Simulation summary

A Zr dopant on a Ta site (ZrTa) (site 1 of 2) in Ta4W5Mo (P4/mmm) (1 out of 16) was studied in MACE-MPA-0 (machine-learned potential), where its substitution energy equals 0.91 eV.
Within GGA-PBEsol, Be2Ge2P3Sb (C2) is found to have a volume of 19.0 Å³ per atom.
Within SOGGA, BaAu4In6 (P-6m2) (remark: doubtful) is found to have a density of states within about 0.4 eV of the Fermi level of 0.389 states/eV per atom.
Within GGA-PBEsol, Ca2Ir2In (P4/mbm) is found to have a density of states within about 0.2 eV of the Fermi level of 0.275 states/eV per atom, a shear modulus (Hill average) of 38.89 GPa, a Young's modulus (Hill average) of 102.1 GPa, an elastic constant C11 of 158.9 GPa, an elastic constant C12 of 105.1 GPa and an elastic constant C13 of 44.62 GPa.
Within LDA, a neutral Si vacancy (site 2 of 2) in NpSi3 (P4/mmm) (32-atom cell) (remark: doubtful) is found to have a net spin moment of the cell of 1.487 μB.
Within GGA-PBEsol, a (001) slab of La3NPBi (P21/m) (film 9.3 angstroms in thickness) is found to have a surface energy of 0.66 J/m².
Within HISS, Pb substituting for Sn in Ag2La4HgSn (Pmmm) (1 in 4) is found to have a density of states within about 0.4 eV of the Fermi level of 0.719 states/eV per atom.
Mo substituting for Ta in TaFeGe (P63mc) (1 in 12) was studied in PBEsol+DMFT, where its largest lasting moment of a d shell in the paramagnet equals 0.746 μB and its largest instantaneous moment of a d shell equals 1.858 μB.
Neutral interstitial Li (Li_{i}) in Ga5Al2P7 (R3m) (42-atom supercell) was studied in HSE06, where its theoretical widest gap near the Fermi level equals 1.892 eV and its theoretical gap between filled and empty levels equals 0.000 eV.
Within EAM (force field), MoPt2Cu (P4/mmm) is found to have a lowest optical phonon at the zone centre (negative if imaginary) of 71.83 cm⁻¹.
Ba2VO4 (I4/mmm) was studied in HSE06, where its magnetic moment equals 0.14 μB per atom.
Ag2In2SeTe3 (C2) was studied in r²SCAN, where its lattice constant a equals 14.06 Å, its lattice constant b equals 6.451 Å and its lattice constant c equals 6.409 Å.
Within TM, monoclinic NiCo2Se4 (remark: doubtful: it includes the strain energy of another functional's geometry) is found to have a formation energy of -0.32 eV per atom.
A (110) slab of Cs2Pd3S4 (Fmmm) (film 5.4 angstroms in thickness) was studied in GGA-PBEsol, where its ionization energy equals 3.38 eV.
Pd substituting for Ni in NbFeIrNi (Pmmm) (1 in 8) was studied in GGA-PBEsol, where its density of states within about 0.4 eV of the Fermi level equals 0.654 states/eV per atom, its spin polarisation near the Fermi level equals -37.89 %, its net spin moment of the cell equals 12.95 μB and its largest spin moment on one atom equals 1.862 μB.
Within GGA-PBEsol, the (001) surface of BaSr4Ca8 (C2/m) (16.4 Å film) is found to have a surface energy of 0.51 J/m².